Simulation summary

tetragonal zirconium(IV) oxide, point defect B_Zr, chemical potentials referenced to the elemental phases by rev-vdW-DF2 with HSE06 band edges (remark: not checked against measurements) -> formation energy with Fermi level in mid gap 5.66 eV, most stable charge with Fermi level in mid gap -1 e
Al7BN8 (space group Cm), Si on B's site, an ordered alloy, with the pure elements as reservoirs by r2SCAN with HSE06 band edges (remark: not checked against measurements) -> formation energy with Fermi level in mid gap -1.98 eV, most stable charge with Fermi level in mid gap 1 e
tetragonal hafnium(IV) oxide, point defect As_O, chemical potentials referenced to the elemental phases by HSE06 (remark: an unsure finite-size correction; not checked against measurements) -> formation energy with Fermi level in mid gap 7.67 eV, most stable charge with Fermi level in mid gap 7 e, formation energy with Fermi level at valence band top (charge +7) -14.43 eV
ZnInGaO4 (IGZO) (space group No. 160), point defect Li_Ga, chemical potentials referenced to the elemental phases by HSE06 (remark: not checked against measurements) -> formation energy with Fermi level in mid gap 3.58 eV, most stable charge with Fermi level in mid gap -1 e, formation energy with Fermi level at valence band top (charge +2) 3.49 eV, formation energy with Fermi level at valence band top (charge +1) 3.72 eV, formation energy with Fermi level at valence band top (charge 0) 4.35 eV, formation energy with Fermi level at valence band top (charge -1) 5.11 eV
zinc-blende InP (space group F-43m), K on In's site, with the pure elements as reservoirs by r2SCAN+rVV10 with HSE06 band edges + a polaron self-interaction correction (remark: not checked against measurements) -> formation energy with Fermi level in mid gap 2.92 eV, most stable charge with Fermi level in mid gap -1 e
ordered Sc0.125Al0.875N (space group No. 8), point defect W_i, ordered compound, μ_i set to the pure elements by rev-vdW-DF2 with HSE06 band edges (remark: a lower state may be missing; not checked against measurements) -> formation energy with Fermi level in mid gap 8.62 eV, most stable charge with Fermi level in mid gap 2 e
Si2ON2 (space group Cmc21), interstitial Ti, with the pure elements as reservoirs by r2SCAN with HSE06 band edges (remark: a lower state may be missing; an unsure finite-size correction; not checked against measurements) -> formation energy with Fermi level in mid gap 2.35 eV, most stable charge with Fermi level in mid gap 2 e
cubic Sc2O3 (space group Ia-3), interstitial F, with the pure elements as reservoirs by rev-vdW-DF2 with HSE06 band edges (remark: a lower state may be missing; not checked against measurements) -> formation energy with Fermi level in mid gap -2.64 eV, most stable charge with Fermi level in mid gap -1 e
hexagonal lanthanum sesquioxide, point defect Se_O, substitutional 1a site bonded to 6 La and 6 O, mean bond length at the site 2.94 Å, atoms exchanged with the pure elemental phases by r2SCAN with HSE06 band edges (remark: not checked against measurements) -> formation energy with Fermi level in mid gap 3.24 eV, most stable charge with Fermi level in mid gap 0.00 e
zinc-blende gallium monophosphide (space group No. 216), point defect H_i, chemical potentials referenced to the elemental phases by rev-vdW-DF2 with HSE06 band edges (remark: not checked against measurements) -> formation energy with Fermi level in mid gap 1.64 eV, most stable charge with Fermi level in mid gap 1 e
cubic boron nitride, point defect As_i, chemical potentials referenced to the elemental phases by rev-vdW-DF2 with HSE06 band edges (remark: a lower state may be missing; not converged with the cell's size; the guest may have taken a host atom's site; not checked against measurements) -> formation energy with Fermi level in mid gap 17.37 eV, most stable charge with Fermi level in mid gap 0.00 e
CuAu-ordered Ga0.5Al0.5As (space group No. 115), point defect Cr_i, ordered compound, μ_i set to the pure elements by r2SCAN with HSE06 band edges (remark: a lower state may be missing; not checked against measurements) -> formation energy with Fermi level in mid gap 1.82 eV, most stable charge with Fermi level in mid gap 1 e
wurtzite gallium mononitride, point defect C_Ga, chemical potentials referenced to the elemental phases by rev-vdW-DF2 with HSE06 band edges (remark: not checked against measurements) -> formation energy with Fermi level in mid gap 3.81 eV, most stable charge with Fermi level in mid gap 1 e
Pb2ZrTiO6 (space group R3m), Sb on Zr's site, with the pure elements as reservoirs by HSE06 (remark: a hybrid suits this metal reservoir poorly; not checked against measurements) -> formation energy with Fermi level in mid gap 6.51 eV, most stable charge with Fermi level in mid gap 1 e, formation energy with Fermi level at valence band top (charge +1) 4.54 eV
4H-carborundum, point defect S_C, Wyckoff 2b, 4 × Si at ⟨d⟩ = 1.88 Å, all Δμ = 0 relative to the elements by r2SCAN with HSE06 band edges (remark: not converged with the cell's size; not checked against measurements) -> formation energy with Fermi level in mid gap 1.88 eV, most stable charge with Fermi level in mid gap 2 e
tellurantimony (diantimony tritelluride), point defect Cu_Sb, chemical potentials referenced to the elemental phases by HSE06 (remark: an unsure finite-size correction; not checked against measurements) -> formation energy with Fermi level in mid gap -0.38 eV, most stable charge with Fermi level in mid gap -2 e, formation energy with Fermi level at valence band top (charge -2) 0.05 eV
α-aluminum(III) oxide, point defect Zr_Al, chemical potentials referenced to the elemental phases by rev-vdW-DF2 with HSE06 band edges (remark: not checked against measurements) -> formation energy with Fermi level in mid gap 1.28 eV, most stable charge with Fermi level in mid gap 1 e
ordered Hf0.5Zr0.5O2 (space group No. 2), point defect N_i, ordered compound, μ_i set to the pure elements by rev-vdW-DF2 with HSE06 band edges (remark: a lower state may be missing; not checked against measurements) -> formation energy with Fermi level in mid gap 3.99 eV, most stable charge with Fermi level in mid gap -1 e
YAl3N4 (space group No. 8), point defect Zn_Y, ordered compound, μ_i set to the pure elements by r2SCAN with HSE06 band edges (remark: not checked against measurements) -> formation energy with Fermi level in mid gap 2.28 eV, most stable charge with Fermi level in mid gap -1 e
α-aluminium trifluoride, point defect Cl_F, chemical potentials referenced to the elemental phases by HSE06 (remark: not checked against measurements) -> formation energy with Fermi level in mid gap 4.18 eV, most stable charge with Fermi level in mid gap 0.00 e, formation energy with Fermi level at valence band top (charge +2) 0.81 eV, formation energy with Fermi level at valence band top (charge +1) 1.88 eV, formation energy with Fermi level at valence band top (charge 0) 4.18 eV
zinc-blende aluminium arsenide, point defect Te_As, chemical potentials referenced to the elemental phases by HSE06 (remark: not checked against measurements) -> formation energy with Fermi level in mid gap 0.38 eV, most stable charge with Fermi level in mid gap 1 e, formation energy with Fermi level at valence band top (charge +1) -0.67 eV
alpha-SnO (space group P4/nmm), H on O's site, with the pure elements as reservoirs by r2SCAN+rVV10 with HSE06 band edges (remark: an unsure finite-size correction; not checked against measurements) -> formation energy with Fermi level in mid gap 3.96 eV, most stable charge with Fermi level in mid gap 1 e
zircon-type hafnium(IV) silicate, point defect Ti_Si, chemical potentials referenced to the elemental phases by r2SCAN with HSE06 band edges (remark: not checked against measurements) -> formation energy with Fermi level in mid gap 0.23 eV, most stable charge with Fermi level in mid gap 0.00 e
rutile magnesium difluoride (space group No. 136), point defect Al_i, chemical potentials referenced to the elemental phases by rev-vdW-DF2 with HSE06 band edges (remark: a lower state may be missing; an unsure finite-size correction; not checked against measurements) -> formation energy with Fermi level in mid gap 0.16 eV, most stable charge with Fermi level in mid gap 3 e